amorphous In-Ga-Zn oxide (In:Ga:Zn = 1:3:6), Ga atom (bonded to 4 O and 1 H; to 4 O without the defect; 1.96 Å from the defect) at interstitial H (charge -1; as H on metal; nearest metals Ga at 1.6 Å, Ga at 2.0 Å, Ga at 2.9 Å, In at 3.0 Å and Zn at 3.3 Å); HSE06 on r²SCAN geometries (remark: such values missed their lab check; a learned potential made the glass; usually not the lowest form at this charge); C_Q (e²qQ/h) of ⁷¹Ga: -16.2 MHz
rutile germanium oxide, Hg_Ge, charge -1, spin 1/2, about D2h symmetry, nucleus: Ge with 6 O at 1.78 to 1.93 Å, 3.5 Å from the atom with the most spin, mean of 4 alike; PBEsol on HSE06 geometries; ⁷³Ge NQCC (eQV_zz/h): 40.9 MHz; site spin magnetisation (Voronoi-cell integration): 0.000 electrons
clean (0001) surface of ruthenium, C atom (bonded to 3 H and N; one of 4 alike) of intact adsorbed Zr(NEtMe)4, surface coverage 0.63 nm⁻²; RPBE ΔSCF on r²SCAN+rVV10 geometries (remark: not checked against measurements); core-level C 1s binding-energy shift (relative to C bonded to 3 H and N in gaseous Zr(NEtMe)4, a mean over 4 such atoms, after adding the adsorbate-free surface's work function): -0.51 eV
adsorbed AlF on Al-terminated Ni2Al3(10-11); optB88-vdW//rev-vdW-DF2 (remark: the same calculation in rev-vdW-DF2 missed its lab check on binding energies); harmonic Gibbs free energy of adsorption at 10 Pa and 200 °C: -0.83 eV; harmonic Gibbs free energy of adsorption at 10 Pa and 300 °C: -0.60 eV; harmonic Gibbs free energy of adsorption at 10 Pa and 400 °C: -0.37 eV
the aqueous cleavage of the Si-N bond of Si(NH2)3-N(CH3)SiH3 (a cluster model of SiCN) by HF with H3O⁺, 3 further explicit waters, etchant at 1 mol/L, its parts already together, an alternative to the lowest path found, associative path; ωB97M-V/C-PCM//B3LYP-D4 (remark: this method missed its lab check; rough, as a constrained structure stands in for a saddle; ωB97M-V's Si-N barriers are far below those from measured etch rates); activation free energy at 25 °C (largest rise from the reactants or any earlier minimum): 60.1 kJ mol⁻¹
an extra Co atom in amorphous Nb2O5, mean over cells' lowest sites; PBEsol on r²SCAN geometries (remark: not checked against measurements; a learned potential made the glass; charge or spin leaves the guest in some cells; an electronic state is unsure); (+/0) donor level above the valence band: 2.19 eV
the gas-phase dissociative ionization e⁻ + La(NH2)(NEtMe)2 → La(NH2)(NEtMe) + NEtMe⁺ (rearranged) + 2 e⁻; B2GP-PLYP-D3(BJ)//ωB97X-D3(BJ) (remark: not checked against measurements); thermochemical onset at 0 K: 8.68 eV
TaCp2 adsorbed on N-terminated ε-TaN(10-11); r²SCAN+rVV10//rev-vdW-DF2 (remark: the same calculation in rev-vdW-DF2 missed its lab check); formation energy w.r.t. Ta(s) + CH4(g) + H2(g): 8.81 eV
amorphous phase of In-Ga-Zn-O with 10:1:1 cation stoichiometry, O atom (neighbours In at 2.07 Å (which has 5 O), In at 2.18 Å (6 O), In at 2.18 Å (6 O); 1.93 Å from the defect) at an O vacancy (charge +2; the missing O was bonded to 4 In; nearest metals In at 2.1 Å, In at 2.2 Å, In at 2.5 Å, In at 2.7 Å and In at 3.0 Å), spectral broadening 1 eV, measured ZnO peak used as the energy calibration standard; r²SCAN with a full core hole (remark: such values missed their lab check; a learned potential made the glass; includes a lasting rearrangement of the glass); leading-edge position of the O K-edge XAS at σ_abs = 0.25 Mb: 531.13 eV; centre of gravity of the oxygen K-edge X-ray absorption spectrum over 528–548 eV: 538.39 eV; energy of the 1st of 3 peaks in the oxygen K-edge X-ray absorption spectrum: 532.8 eV; O K-edge absorption peak energy (2nd of 3 peaks): 539.9 eV; O K-edge XANES peak position (peak 3 of 3): 544.8 eV
AuAl2 (purple gold) (Fm-3m), unsupported (100) film with a thickness of 2.9 nm, made, 19 atomic layers thick, Al-terminated top and bottom, current in the [011] direction at 300 K; PBEsol on rescaled r²SCAN geometries (remark: not checked against measurements); width-normalised Sharvin conductance G_Sh/W: 27.8 G₀/nm; Sharvin conductance per unit area: 0.744 ×10¹⁵ S/m²; ballistic G/A as a fraction of the bulk value: 1.04; electrical conductivity normalized to the bulk value for the same constant relaxation time: 0.867
gaseous MnCp(CO)(NCMe)⁺, sextet, cation of: (acetonitrile)(carbonyl)(cyclopentadienyl)manganese; ωB97M-V//ωB97X-D3(BJ) (remark: a ground state's spin is unsure); electronic energy of the quartet relative to the sextet: 0.25 eV
TiN (titanium mononitride) (Fm-3m), step B, running along a close-packed row and exposing a triangular microfacet, on the titanium-terminated (111) surface, (221) vicinal, unreconstructed one-layer step, 8.6 Å wide terraces, PBEsol lowest-energy edge termination at midpoint chemical potentials, least-coordinated Ti having 3 neighbours, Δn(N) = +0.67 per period vs. bulk and terraces; RPBE on rescaled PBEsol geometries (remark: the same calculation in r2SCAN+rVV10 missed its lab check; the unreconstructed terrace may be unstable against steps); step-edge formation energy per repeat (Δμ at the centre of the window between the elemental limits): -538 meV; step formation energy β per unit length (chemical potentials halfway between the elemental limits): -177.9 meV/Å; step energy per repeat unit under Ti-rich conditions (Δμ_Ti = 0 relative to elemental Ti): 485 meV; step energy per repeat unit under N-rich conditions (Δμ_N = 0 relative to elemental N): -1561 meV
(001) CuCl2 surface, reaction Cu(OiPr)* + Cl* + iPrOH(g) → Cu(OiPr)2* + HCl(g) at a top Cu atom (originally bonded to 4 Cl), 1.67 nm² slab cell; rev-vdW-DF2//r²SCAN+rVV10 (remark: not checked against measurements; a lower magnetic state may exist; a state may be metastable; its electronic state is in doubt); reaction energy of the ligand's uptake: 0.88 eV
(111) face of bare nickel, ordered monolayer of the thiol C11H25NS (R-SH → RS* + ½ H2, R = 11-aminoundecyl), 5.5 × 10¹⁴ molecules/cm², 2 per cell; rev-vdW-DF2 (remark: this kind of calculation missed its lab check); adlayer thickness from the outermost atom of the uncoated surface to that of the adsorbates, disregarding hydrogen: 16.0 angstrom
diamond cubic Si (Fd-3m), As on Si's site next to interstitial F, net spin 0 μB at charge +2 and 1 μB at charge +1; r2SCAN (remark: one charge is never the lowest (negative U); the pair isn't bound at some charges; this method missed its lab check); (2+/+) double donor level above the valence band: 0.40 eV; (2+/+) double donor level below the conduction band: 0.37 eV
the reaction Ni(tmeda)Cl2(g) + 11 AlH(CH3)2(g) → NiAl3(s) + 6 Al(CH3)3(g) + 2 Al(CH3)2Cl(g) + tmeda(g) + 11/2 H2(g), tmeda: tetramethylethylenediamine; ωB97M(2) with measured sublimation enthalpies and rev-vdW-DF2's formation energy of the solid (remark: the same calculation in ωB97M-V missed its lab check); enthalpy of reaction at 298 K: -7.18 eV
reactant complex of the gas-phase ligand exchange Ir(EtCp)(CO)2 + AlCl3 → IrCl(CO)2 + Al(EtCp)Cl2, singlet spin state; ωB97X-D3(BJ); Ir–C separation for the bond that undergoes scission in the reaction: 2.22 angstrom; MBO of the Ir–C bond that breaks in the reaction: 1.90; Al–Cl separation for the bond that undergoes scission in the reaction: 2.13 angstrom; MBO of the Al–Cl bond that breaks in the reaction: 1.08; r_Ir–Cl (bond formed during the reaction): 3.71 angstrom; MBO(Ir–Cl) for the bond formed during the reaction: 0.00
a-GaZnO (Ga:Zn = 1:5), O atom (bonded to 1 Ga and 2 Zn; 2.35 Å from the defect) at an O vacancy holding one H (charge -1; as H on metal; the missing O was bonded to 1 Ga and 3 Zn; nearest metals Zn at 1.6 Å, Zn at 2.2 Å, Zn at 2.2 Å, Ga at 2.3 Å and Zn at 3.3 Å); HSE06 on r²SCAN geometries (remark: such values missed their lab check; a learned potential made the glass; it may ionize in a larger cell; metals trap two of the electrons, and in HSE06 such forms are almost never as stable as charge +1); ¹⁷O quadrupolar coupling constant C_Q: 3.87 MHz
K/Nb co-doped perovskite BaTiO3 (2 K_Ba + 2 Nb_Ti per 8 f.u.), one SQS configuration, stress-free cell, SG Cm, axes ordered a ≤ b ≤ c (pseudocubic), single domain, 0 K, fixed strain; r²SCAN+rVV10 with PBEsol's Born charges and ε∞ (remark: this method missed its lab check; the cell is polar, so this may be a frozen ferroelectric's response); large-signal permittivity along b over ±1 MV/cm: 106; induced polarization along b at 1 MV/cm (stiffer sense): 8.97 μC cm⁻²; energy storage density at 1 MV/cm along b, in the stiffer direction: 3.80 J/cm³; induced polarization ΔP at E = 1 MV/cm in the more polarizable sense of b: 9.64 μC cm⁻²; charged energy density for a b-axis field of 1 MV/cm with the dielectrically softer polarity: 4.46 J/cm³
the reaction N2H4* → 2 NH2* on Mo(110) precovered with 2.3 (EtCp) per nm², 1.75 nm² cell; optB88-vdW//rev-vdW-DF2 (remark: the same calculation in rev-vdW-DF2 missed its lab check on clean surfaces' barriers; the clean surface's cell may differ in width); TS energy shift, covered minus clean surface, gas-referenced: 0.76 eV
B20 ruthenium monosilicide, Ar_i, Δμ_i = 0 for all elements, relative to the elemental phases; r²SCAN with HSE06 band edges (remark: an unsure finite-size correction; a lower state may be missing; not checked against measurements); E_form (E_F at midgap): 12.60 eV; q minimizing the formation energy E_f(q) at E_F = E_g/2 above the VBM: 2 e
surface reaction CH3CH(CH3)OH_ads → CH3CH(CH3)O_ads + H_ads on Rh(111) with 9.9 × 10¹⁴ cm⁻² of preadsorbed F, slab cell with a surface area of 1.01 nm²; optB88-vdW//rev-vdW-DF2 (remark: the same calculation in rev-vdW-DF2 missed its lab check on clean surfaces' barriers); forward barrier E_a,fwd, referenced to the adsorbed reactant: 1.79 eV; TS energy shift, covered minus clean surface, gas-referenced: 0.14 eV
the aqueous cleavage of the Si-Ge bond of Si(GeH3)(OH)2-GeH3 (a cluster model of SiGe) by OH⁻, 4 further explicit waters, etchant at 1 mol/L, associative path; ωB97M-V/C-PCM//B3LYP-D4 (remark: this method missed its lab check; ωB97M-V's barriers for Ge and SiGe are far above those from measured etch rates); activation free energy at 25 °C (largest rise from the reactants or any earlier minimum): 50.1 kJ mol⁻¹; common logarithm of the transition-state theory (TST) rate per bond per second in 1 molar etchant at 25 °C: 4.0
rutile TiO2 codoped with 2 Ga_Ti and 1 W_Ti per 16 f.u., lowest-energy ordering among those sampled, stress-free, SG Fmm2, parent rutile axes labelled so that a ≤ b; PBEsol on r²SCAN+rVV10 geometries (remark: this method missed its lab check); optical relative permittivity parallel to a: 6.84; relative permittivity at optical frequencies for E ∥ b: 6.84; clamped-ion dielectric constant in the c direction: 8.09
bare β-Si3N4(10-10), O atom (bonded to H and C, and to Si of the surface) of intact adsorbed EtOH, coverage 0.76 per nm²; r²SCAN ΔSCF on r²SCAN+rVV10 geometries (remark: not checked against measurements; a bond of the surface opens); O 1s core-level shift relative to O bonded to H and C in gaseous EtOH: 2.99 eV; initial-state part of the O 1s shift (relative to O bonded to H and C in gaseous EtOH): 4.72 eV; final-state (screening) part of the O 1s shift (relative to O bonded to H and C in gaseous EtOH): -1.73 eV
pristine NiAl(110), ordered monolayer of the thiol C18H38S (R-SH → RS* + ½ H2, R = octadecyl), 3.46 × 10¹⁴ molecules/cm², 2 per cell; r²SCAN+rVV10 on rev-vdW-DF2 geometries (remark: this kind of calculation missed its lab check; such changes were mostly too negative); work function change upon coating: -1.41 eV
aqueous-phase reaction of H2O with Ge(OH)F2-GeH3 (Ge cluster model) that breaks the Ge-Ge bond, associative reaction in pure water with 3 more waters included explicitly; LC-ωPBE-D3(BJ)/SMD//B3LYP-D4 (remark: this method missed its lab check; ωB97M-V's barriers for Ge and SiGe are far above those from measured etch rates); activation free energy at 25 °C (largest rise from the reactants or any earlier minimum): 190.2 kJ mol⁻¹; log10 of the pseudo-first-order Eyring rate constant per bond in s⁻¹ at 25 °C in pure water: -20.5
AlN (aluminium nitride), Sc_Al-N_i complex, charge +1, spin 1, about Cs symmetry, nucleus: Al with 4 N at 1.86 to 1.90 Å, 4.34 Å from the atom with the most spin, mean of 2 alike; HSE06 (remark: the isotropic part lacks core polarization); isotropic ²⁷Al HFCC: 3.22 MHz; axial part b of the aluminum-27 hyperfine interaction (A∥ = A_iso + 2b): 0.53 MHz
normal Si-O bond near the interface of a-SiO2 on beta-Ga2O3(-201), 1.7 Å into the amorphous SiO2 from interface 1, total charge 0, reaction: Si-O + HF → Si-F + H-O; r²SCAN+rVV10 (remark: one path at one site in one model; the bonds that change differ from those named; an end point may not be fully relaxed; the reactants have a lower arrangement; not checked against measurements); reaction energy ΔE_r (E_FS − E_IS): -1.03 eV
an N dangling bond (backed by two Si) near the interface of Si3N4 on the polar faces of Al0.25Ga0.75N, 2.4 Å into the amorphous Si3N4 from interface 2, the N face, (000-1), of Al0.25Ga0.75N against Si3N4, total charge 0, reaction: N-H + H′2 → N-H′ + HH′; r²SCAN+rVV10 + transition-state theory with a kT/h prefactor (remark: one path at one site in one model; an end point may not be fully relaxed; more than one step, with one saddle converged; not checked against measurements); log10 of the ZPE-corrected forward rate constant in s⁻¹ at 125 °C: -1.7; log10 of the ZPE-corrected forward rate constant in s⁻¹ at 400 °C: 4.5
monoclinic HfO2 (P21/c) alloyed with Ba and Mo at 6.25% and 6.25% of the metal sites, respectively, zero stress, one Hf28Ba2Mo2O64 special quasirandom structure (SQS); r2SCAN (remark: not checked against measurements); energy difference from the polar Pca2_1 phase, E − E(Pca2_1): -36.7 meV per formula unit
a-InGaO (In:Ga = 1:1), In atom (bonded to 5 O; 3.84 Å from the defect) at interstitial H (charge -1; as a hydroxyl; nearest metals Ga at 2.4 Å, Ga at 2.6 Å, Ga at 2.6 Å, In at 2.7 Å and In at 3.4 Å); r2SCAN (remark: not checked against measurements; a learned potential made the glass; metals trap two of the electrons, and in HSE06 such forms are almost never as stable as charge +1; without the cell's charged background, about 0.2 eV higher per unit of positive charge; with the core hole its sign may differ); initial-state In 1s core-level binding energy shift relative to the In average in the defect-free film: -0.21 eV; initial-state ΔBE(In 1s) vs. the same atom without the defect: -0.14 eV